Relaxed structures from a DFT study of HiPr-amd adsorbed on Ni/Si-terminated NiSi(010) (axes b < a < c)

They can include metastable forms and reference structures, such as a clean host or a free molecule. Learned potentials proposed many of the starting structures, and made any amorphous part.

A slab (C8H18N2Ni60Si60), relaxed in rev-vdW-DF2 with the first 48 atoms held:
148
Lattice="15.2252 0 0 -4.7476 11.3801 0 0 0 25" pbc="T T F"
Ni 6.304 1.151 6
Ni 13.917 1.151 6
Ni 0.941 2.584 6
Ni 8.554 2.584 6
Si 3.21 2.788 6
Si 10.822 2.788 6
Si -1.292 3.429 6
Si 6.32 3.429 6
Ni 2.184 4.944 6
Ni 9.797 4.944 6
Ni 4.434 6.378 6
Ni 12.046 6.378 6
Si -0.91 6.582 6
Si 6.702 6.582 6
Si 2.2 7.222 6
Si 9.813 7.222 6
Ni -1.936 8.738 6
Ni 5.677 8.738 6
Ni 0.314 10.171 6
Ni 7.926 10.171 6
Si 2.582 10.375 6
Si 10.195 10.375 6
Si -1.92 11.015 6
Si 5.693 11.015 6
Si 4.785 0.365 7.682
Si 12.397 0.365 7.682
Si 0.283 1.005 7.682
Si 7.895 1.005 7.682
Ni 2.552 1.209 7.682
Ni 10.164 1.209 7.682
Ni 4.801 2.643 7.682
Ni 12.414 2.643 7.682
Si 0.665 4.158 7.682
Si 8.277 4.158 7.682
Si 3.775 4.798 7.682
Si 11.388 4.798 7.682
Ni -1.569 5.003 7.682
Ni 6.044 5.003 7.682
Ni 0.681 6.436 7.682
Ni 8.294 6.436 7.682
Si 4.157 7.952 7.682
Si 11.77 7.952 7.682
Si -0.345 8.592 7.682
Si 7.268 8.592 7.682
Ni 1.924 8.796 7.682
Ni 9.537 8.796 7.682
Ni -3.439 10.229 7.682
Ni 4.174 10.229 7.682
Ni 13.888 1.165 9.346
Si 3.167 2.808 9.336
Si 6.331 3.387 9.319
Si 6.641 6.622 9.293
Si 9.858 7.158 9.282
Ni -1.917 8.713 9.34
Ni 5.641 8.763 9.347
Si 10.15 10.431 9.291
Si -1.869 10.995 9.312
Ni 6.324 1.12 9.373
Ni 0.896 2.593 9.413
Ni 8.565 2.556 9.375
Si 10.828 2.745 9.376
Si -1.314 3.446 9.381
Ni 9.805 4.897 9.374
Ni 2.152 4.951 9.361
Ni 12.066 6.34 9.358
Ni 4.392 6.385 9.353
Si -0.9 6.556 9.379
Si 2.169 7.228 9.375
Ni 0.333 10.155 9.368
Ni 7.893 10.193 9.368
Si 2.603 10.351 9.382
Si 5.688 11.053 9.405
Ni 9.533 8.775 10.839
Ni 6.031 5.002 10.916
Ni 8.258 6.467 10.88
Ni -3.43 10.228 10.869
Si 4.771 0.392 11.025
Ni 2.545 1.187 10.971
Ni 4.779 2.663 10.974
Si 8.214 4.193 10.977
Si 3.775 4.793 11.018
Si 11.742 7.973 10.969
Si 7.265 8.563 10.981
Si 0.256 0.93 11.05
Si 7.957 1.011 11.085
Ni 12.403 2.652 11.072
Si 0.642 4.191 11.094
Si 11.392 4.799 11.081
Ni -1.572 4.968 11.137
Ni 0.64 6.459 11.105
Si 4.174 7.954 11.076
Si -0.356 8.614 11.081
Ni 1.935 8.768 11.09
Ni 4.178 10.231 11.093
Si 12.518 0.383 11.151
Ni 10.245 1.184 11.192
Ni 6.27 1.2 12.544
Ni 0.924 2.52 12.514
Ni 8.514 2.654 12.55
Ni 9.657 5.038 12.476
Si 3.186 2.814 12.636
Ni 2.196 4.878 12.595
Ni 4.486 6.301 12.572
Ni 11.922 6.438 12.555
Si 9.792 7.327 12.629
Ni 5.735 8.614 12.599
Ni -2.071 8.794 12.569
Ni 8.018 10.007 12.556
Ni 0.253 10.194 12.581
Si 10.319 10.197 12.621
Si 10.788 2.969 12.736
Si -1.284 3.219 12.732
Si 6.364 3.488 12.656
Si 6.777 6.55 12.661
Si -1.073 6.719 12.657
Si 2.337 7.126 12.679
Si 2.489 10.491 12.666
Si 5.862 10.853 12.683
Si -1.873 11.047 12.656
Ni 14.074 0.892 12.805
N 11.582 3.06 14.305
C 13.016 3.011 14.474
H 12.511 1.025 14.715
N 13.418 1.504 14.659
H 0.87 0.501 14.979
H 9.64 2.95 14.956
H 0.759 2.247 15.286
H -1.937 4.97 15.275
H 10.437 5.306 15.277
C 10.62 3.145 15.444
H 9.384 10.345 15.425
C 13.568 3.941 15.546
H -0.559 3.897 15.577
C 0.485 1.256 15.681
C 14.206 1.096 15.869
H 10.733 1.044 16.026
C 10.491 4.54 16.067
C 9.1 11.037 16.233
H 8.021 10.921 16.421
C 10.791 2.042 16.489
H 0.997 1.12 16.646
H 13.186 3.741 16.557
H 13.889 1.744 16.704
H 9.56 4.59 16.653
H 11.323 4.791 16.737
H 11.741 2.122 17.038
H 9.639 10.738 17.143
H 9.979 2.111 17.228

A slab (C8H18N2Ni60Si60), relaxed in rev-vdW-DF2 with the first 48 atoms held:
148
Lattice="15.2252 0 0 -4.7476 11.3801 0 0 0 25" pbc="T T F"
Ni 6.304 1.151 6
Ni 13.917 1.151 6
Ni 0.941 2.584 6
Ni 8.554 2.584 6
Si 3.21 2.788 6
Si 10.822 2.788 6
Si -1.292 3.429 6
Si 6.32 3.429 6
Ni 2.184 4.944 6
Ni 9.797 4.944 6
Ni 4.434 6.378 6
Ni 12.046 6.378 6
Si -0.91 6.582 6
Si 6.702 6.582 6
Si 2.2 7.222 6
Si 9.813 7.222 6
Ni -1.936 8.738 6
Ni 5.677 8.738 6
Ni 0.314 10.171 6
Ni 7.926 10.171 6
Si 2.582 10.375 6
Si 10.195 10.375 6
Si -1.92 11.015 6
Si 5.693 11.015 6
Si 4.785 0.365 7.682
Si 12.397 0.365 7.682
Si 0.283 1.005 7.682
Si 7.895 1.005 7.682
Ni 2.552 1.209 7.682
Ni 10.164 1.209 7.682
Ni 4.801 2.643 7.682
Ni 12.414 2.643 7.682
Si 0.665 4.158 7.682
Si 8.277 4.158 7.682
Si 3.775 4.798 7.682
Si 11.388 4.798 7.682
Ni -1.569 5.003 7.682
Ni 6.044 5.003 7.682
Ni 0.681 6.436 7.682
Ni 8.294 6.436 7.682
Si 4.157 7.952 7.682
Si 11.77 7.952 7.682
Si -0.345 8.592 7.682
Si 7.268 8.592 7.682
Ni 1.924 8.796 7.682
Ni 9.537 8.796 7.682
Ni -3.439 10.229 7.682
Ni 4.174 10.229 7.682
Si 3.164 2.827 9.295
Si 6.366 3.361 9.303
Si 6.66 6.617 9.309
Si 9.861 7.182 9.303
Ni 0.33 10.138 9.345
Si 10.135 10.418 9.287
Si -1.868 10.968 9.293
Ni 6.319 1.089 9.409
Ni 13.878 1.171 9.355
Ni 8.578 2.546 9.357
Ni 0.897 2.613 9.358
Si 10.842 2.76 9.381
Si -1.325 3.452 9.385
Ni 9.816 4.911 9.354
Ni 2.151 4.961 9.374
Ni 4.4 6.388 9.377
Ni 12.075 6.351 9.359
Si -0.87 6.57 9.413
Si 2.161 7.226 9.378
Ni -1.915 8.703 9.374
Ni 5.648 8.747 9.369
Ni 7.89 10.181 9.357
Si 2.605 10.348 9.381
Si 5.659 11.022 9.383
Ni 2.542 1.21 10.863
Ni 4.785 2.613 10.911
Ni 6.078 4.967 10.889
Ni 8.299 6.438 10.896
Ni 9.559 8.789 10.913
Ni -3.469 10.239 10.864
Si 4.703 0.32 11.043
Si 0.286 0.989 10.987
Si 8.267 4.166 10.998
Si 3.815 4.738 10.977
Si 11.737 7.962 10.99
Si 7.308 8.568 10.997
Si 12.425 0.367 11.091
Si 7.929 0.988 11.099
Ni 10.188 1.175 11.112
Ni 12.385 2.652 11.111
Si 0.676 4.203 11.097
Si 11.384 4.817 11.088
Ni -1.562 4.989 11.12
Si 4.159 7.959 11.088
Ni 1.937 8.78 11.075
Ni 4.144 10.228 11.14
Ni 0.65 6.508 11.197
Si -0.333 8.725 11.158
Ni 6.222 1.15 12.497
Ni 1.024 2.493 12.539
Ni 4.523 6.246 12.484
Ni 13.982 1.055 12.598
Ni 8.453 2.614 12.585
Si 3.276 2.835 12.649
Si 6.301 3.443 12.618
Ni 2.259 4.903 12.556
Ni 9.689 5 12.572
Ni 11.912 6.429 12.597
Si 6.782 6.565 12.624
Ni 5.747 8.623 12.565
Ni -2.106 8.832 12.565
Ni 8.024 10.069 12.567
Si -2.107 11.145 12.638
Si 10.685 2.922 12.678
Si -1.142 3.304 12.671
Si -1.099 6.755 12.658
Si 2.385 7.199 12.747
Si 9.777 7.296 12.665
Si 2.358 10.379 12.708
Si 10.304 10.385 12.666
Si 5.866 10.864 12.658
Ni 0.032 10.324 12.822
N 2.388 8.016 14.311
C 2.247 9.454 14.447
H 0.322 8.782 14.731
N 0.723 9.727 14.676
H 1.819 5.263 14.812
H 4.235 0.905 15.038
H 4.247 6.075 15.119
H 4.205 9.903 15.164
H 5.987 0.965 15.316
H 0.475 6.31 15.332
C 3.168 10.077 15.49
H -1.841 10.172 15.507
H 3.022 11.165 15.545
C 1.511 6.018 15.564
C 2.458 7.219 15.573
C 5.036 0.595 15.726
C 3.89 6.781 15.89
H 4.583 7.633 15.907
C 0.279 10.461 15.906
C -1.107 9.957 16.299
H 2.109 7.886 16.38
H 1.526 5.517 16.544
H -1.105 8.871 16.482
H 3.061 9.665 16.505
H 4.867 1.087 16.697
H 0.98 10.198 16.719
H 3.935 6.27 16.865
H -1.441 10.457 17.22

A slab (C8H18N2Ni60Si60), relaxed in rev-vdW-DF2 with the first 48 atoms held:
148
Lattice="15.2252 0 0 -4.7476 11.3801 0 0 0 25" pbc="T T F"
Ni 6.304 1.151 6
Ni 13.917 1.151 6
Ni 0.941 2.584 6
Ni 8.554 2.584 6
Si 3.21 2.788 6
Si 10.822 2.788 6
Si -1.292 3.429 6
Si 6.32 3.429 6
Ni 2.184 4.944 6
Ni 9.797 4.944 6
Ni 4.434 6.378 6
Ni 12.046 6.378 6
Si -0.91 6.582 6
Si 6.702 6.582 6
Si 2.2 7.222 6
Si 9.813 7.222 6
Ni -1.936 8.738 6
Ni 5.677 8.738 6
Ni 0.314 10.171 6
Ni 7.926 10.171 6
Si 2.582 10.375 6
Si 10.195 10.375 6
Si -1.92 11.015 6
Si 5.693 11.015 6
Si 4.785 0.365 7.682
Si 12.397 0.365 7.682
Si 0.283 1.005 7.682
Si 7.895 1.005 7.682
Ni 2.552 1.209 7.682
Ni 10.164 1.209 7.682
Ni 4.801 2.643 7.682
Ni 12.414 2.643 7.682
Si 0.665 4.158 7.682
Si 8.277 4.158 7.682
Si 3.775 4.798 7.682
Si 11.388 4.798 7.682
Ni -1.569 5.003 7.682
Ni 6.044 5.003 7.682
Ni 0.681 6.436 7.682
Ni 8.294 6.436 7.682
Si 4.157 7.952 7.682
Si 11.77 7.952 7.682
Si -0.345 8.592 7.682
Si 7.268 8.592 7.682
Ni 1.924 8.796 7.682
Ni 9.537 8.796 7.682
Ni -3.439 10.229 7.682
Ni 4.174 10.229 7.682
Si 3.15 2.829 9.292
Si 6.368 3.359 9.28
Ni 9.818 4.918 9.335
Si 6.645 6.643 9.278
Si 9.876 7.197 9.298
Ni 5.642 8.756 9.345
Si 10.148 10.405 9.328
Si -1.9 10.969 9.315
Ni 6.315 1.099 9.372
Ni 13.881 1.162 9.363
Ni 8.574 2.542 9.363
Ni 0.899 2.595 9.353
Si 10.835 2.762 9.38
Si -1.327 3.439 9.38
Ni 2.148 4.969 9.353
Ni 4.394 6.399 9.369
Ni 12.07 6.359 9.37
Si -0.886 6.555 9.387
Si 2.189 7.26 9.409
Ni -1.913 8.704 9.38
Ni 0.328 10.14 9.371
Ni 7.875 10.185 9.417
Si 2.59 10.329 9.377
Si 5.666 11.036 9.381
Ni 6.047 4.985 10.828
Ni 8.301 6.441 10.829
Ni 2.545 1.206 10.902
Ni 4.774 2.661 10.878
Ni 9.527 8.775 10.937
Si 4.738 0.39 10.987
Si 0.287 1 11.013
Si 8.249 4.186 10.958
Si 3.782 4.759 10.977
Si 11.741 7.983 11.019
Si 7.23 8.513 11.045
Ni -3.462 10.253 10.963
Si 12.373 0.402 11.104
Si 7.892 0.997 11.094
Ni 10.157 1.179 11.141
Ni 12.368 2.672 11.116
Si 0.681 4.157 11.083
Si 11.369 4.834 11.087
Ni -1.561 4.974 11.105
Ni 0.679 6.438 11.109
Si -0.279 8.611 11.097
Ni 4.16 10.235 11.076
Si 4.293 7.97 11.159
Ni 2.006 8.768 11.199
Ni 6.172 1.233 12.51
Ni 8.421 2.654 12.546
Ni 4.557 6.199 12.547
Ni -1.987 8.803 12.535
Ni 7.923 10.085 12.501
Ni 13.938 1.073 12.595
Ni 1.003 2.498 12.573
Si 10.642 2.952 12.645
Si 6.29 3.54 12.617
Ni 2.256 4.807 12.595
Ni 9.635 5.032 12.566
Si 6.879 6.414 12.621
Ni 11.951 6.421 12.587
Ni 0.281 10.247 12.577
Si 10.178 10.386 12.632
Si 3.297 2.742 12.664
Si -1.149 3.319 12.683
Si -1.038 6.711 12.656
Si 2.398 7.041 12.654
Si 9.819 7.295 12.673
Si 5.713 10.798 12.701
Si -1.882 11.091 12.651
Ni 5.834 8.47 12.825
Si 2.574 10.527 12.764
N 3.386 10.572 14.335
C 4.831 10.628 14.475
H 4.819 6.471 14.818
N 5.41 9.208 14.754
H 0.601 10.095 14.807
H 6.1 1.12 14.908
H 9.894 1.306 15.029
H 6.394 9.361 15.019
C 10.095 0.308 15.45
H 1.629 8.793 15.459
H 11.188 0.217 15.558
H 7.653 1.578 15.646
C 1.341 9.845 15.597
C 2.543 10.793 15.551
C 6.822 0.864 15.707
C 5.19 6.929 15.75
H 3.699 8.463 15.686
H 6.285 6.809 15.774
C 4.784 8.394 15.85
H 3.172 10.547 16.419
H 9.65 0.276 16.454
H 4.761 6.365 16.592
H 0.816 9.948 16.559
H 6.308 1 16.673
C 5.155 8.907 17.247
H 6.247 8.856 17.392
H 4.838 9.937 17.439
H 4.691 8.267 18.012

A slab (C8H18N2Ni60Si60), relaxed in rev-vdW-DF2 with the first 48 atoms held:
148
Lattice="15.2252 0 0 -4.7476 11.3801 0 0 0 25" pbc="T T F"
Ni 6.304 1.151 6
Ni 13.917 1.151 6
Ni 0.941 2.584 6
Ni 8.554 2.584 6
Si 3.21 2.788 6
Si 10.822 2.788 6
Si -1.292 3.429 6
Si 6.32 3.429 6
Ni 2.184 4.944 6
Ni 9.797 4.944 6
Ni 4.434 6.378 6
Ni 12.046 6.378 6
Si -0.91 6.582 6
Si 6.702 6.582 6
Si 2.2 7.222 6
Si 9.813 7.222 6
Ni -1.936 8.738 6
Ni 5.677 8.738 6
Ni 0.314 10.171 6
Ni 7.926 10.171 6
Si 2.582 10.375 6
Si 10.195 10.375 6
Si -1.92 11.015 6
Si 5.693 11.015 6
Si 4.785 0.365 7.682
Si 12.397 0.365 7.682
Si 0.283 1.005 7.682
Si 7.895 1.005 7.682
Ni 2.552 1.209 7.682
Ni 10.164 1.209 7.682
Ni 4.801 2.643 7.682
Ni 12.414 2.643 7.682
Si 0.665 4.158 7.682
Si 8.277 4.158 7.682
Si 3.775 4.798 7.682
Si 11.388 4.798 7.682
Ni -1.569 5.003 7.682
Ni 6.044 5.003 7.682
Ni 0.681 6.436 7.682
Ni 8.294 6.436 7.682
Si 4.157 7.952 7.682
Si 11.77 7.952 7.682
Si -0.345 8.592 7.682
Si 7.268 8.592 7.682
Ni 1.924 8.796 7.682
Ni 9.537 8.796 7.682
Ni -3.439 10.229 7.682
Ni 4.174 10.229 7.682
Ni 0.954 2.556 9.344
Si 10.767 2.825 9.293
Si -1.246 3.389 9.303
Si -0.949 6.609 9.305
Si 2.239 7.157 9.308
Si 2.546 10.405 9.316
Si 5.735 10.98 9.309
Ni 13.934 1.121 9.37
Ni 6.28 1.159 9.367
Ni 8.521 2.591 9.357
Si 3.229 2.766 9.38
Si 6.289 3.432 9.38
Ni 2.196 4.886 9.408
Ni 9.762 4.96 9.355
Ni 4.455 6.342 9.355
Ni 12.008 6.401 9.355
Si 6.717 6.557 9.376
Si 9.785 7.24 9.379
Ni 5.692 8.707 9.353
Ni -1.966 8.752 9.376
Ni 7.95 10.146 9.355
Ni 0.284 10.181 9.378
Si 10.229 10.369 9.407
Si -1.957 11.02 9.378
Ni 10.19 1.199 10.934
Ni 12.383 2.646 10.879
Ni -1.579 5.003 10.892
Ni 0.666 6.403 10.939
Ni 1.96 8.756 10.901
Ni 4.18 10.229 10.915
Si 12.37 0.368 10.996
Si 7.937 0.983 11.003
Si 0.59 4.111 11.049
Si 11.391 4.787 10.995
Si 4.152 7.956 11.004
Si -0.304 8.525 10.975
Si 4.78 0.385 11.074
Si 0.289 1.119 11.145
Ni 2.559 1.205 11.073
Ni 4.772 2.646 11.137
Si 8.301 4.162 11.084
Si 3.809 4.782 11.092
Ni 6.068 4.971 11.101
Ni 8.267 6.445 11.096
Si 11.768 7.994 11.082
Si 7.266 8.609 11.08
Ni 9.54 8.786 11.1
Ni -3.473 10.3 11.182
Ni 2.119 4.928 12.505
Ni 12.106 6.307 12.544
Ni -1.879 8.711 12.534
Ni 0.389 10.053 12.458
Ni 6.364 1.047 12.56
Ni 13.764 1.215 12.569
Ni 8.637 2.496 12.568
Si -1.462 3.519 12.632
Ni 9.849 4.865 12.595
Ni 4.349 6.397 12.586
Si 2.2 7.221 12.621
Ni 5.585 8.778 12.575
Ni 7.812 10.208 12.599
Si 2.638 10.364 12.62
Si 3.007 2.784 12.733
Si 10.914 2.814 12.667
Si 6.483 3.291 12.662
Si -0.873 6.65 12.652
Si 6.583 6.705 12.677
Si 9.945 7.12 12.673
Si 10.033 10.517 12.685
Si -1.751 11.003 12.733
Si 5.678 11.068 12.666
Ni 0.68 2.71 12.805
N 3.028 0.417 14.304
C 2.874 1.844 14.476
H 0.936 1.188 14.735
N 1.343 2.128 14.666
H 0.144 4.726 14.962
H -1.693 9.852 14.954
H 4.811 2.26 15.27
H 1.894 4.749 15.267
H 0.603 10.8 15.259
H 13.983 2.661 15.438
C -1.563 10.843 15.441
C 3.765 2.461 15.546
H 3.639 3.552 15.581
C 0.927 4.405 15.666
C 0.881 2.895 15.869
H -3.663 10.806 16.039
C -0.158 10.809 16.055
C -0.526 2.434 16.243
H -0.561 1.351 16.439
C -2.668 10.936 16.494
H 3.599 2.062 16.557
H 0.755 4.916 16.627
H -0.042 9.887 16.646
H 4.791 0.28 16.718
H 1.553 2.635 16.705
H 2.096 0.509 17.042
H -0.859 2.955 17.152
H -2.536 10.131 17.233
